Compound & Symmetry & System & Method & Result \\
\hline
CsNdO2 & R-3m & at 2 GPa & r2SCAN+SOC & magnetization M 0.7 μ_B/atom \\
Pb2HgSeTe2 & Imm2 & - & r2SCAN+rVV10 & volume per atom 30 A^3/atom \\